DFT results

Q: What does GGA-PBEsol give for TaRh2 (space group C2/m)?
A: The V/N is 14.8 Å³ per atom.

Task: estimate the MACE-MPA-0 (machine-learned potential) result for triclinic LaNiCu$_2$ (space group P-1, triclinic) (remark: doubtful: it relaxed to a cell whose proportions differ from the given one's by over 8%).
Answer: V/N 17.6 Å³ per atom